First-principles data

[DFT (PBEsol)] Ti5Cu (space group Cmmm): bulk modulus = 122 GPa
[DFT (PBEsol)] Zr4As3N (space group Pm-3m): bulk modulus = 144 GPa
[MACE-MPA-0+D3(BJ) (machine-learned potential)] In3BAs2Sb2 (space group Cm): bulk modulus = 57 GPa
[HSE06 hybrid DFT] NbMo2C3 (space group P-62c): bulk modulus = 356 GPa
[DFT (PBEsol)] Sr6N2BiSb (space group Fm-3m): bulk modulus = 49 GPa
[DFT (PBEsol)] Zn4SiGe3O12 (space group P-1): bulk modulus = 227 GPa
[MACE-MPA-0 (machine-learned potential)] HgZn4STe4 (space group Imm2): bulk modulus = 45 GPa
[DFT (PBEsol)] Sc2NbB6 (space group P6/mmm): bulk modulus = 237 GPa
[SevenNet-0 (machine-learned potential)] V7Rh (space group I4/mmm): bulk modulus = 200 GPa
[r2SCAN meta-GGA] HfLi4Hg (space group C2/m): bulk modulus = 31 GPa
[DFT (PBEsol)] V5CrPd2 (space group P-4m2): bulk modulus = 202 GPa
[PET-MAD-S 1.6 (machine-learned potential)] SnC3Si12 (space group Fmm2): bulk modulus = 109 GPa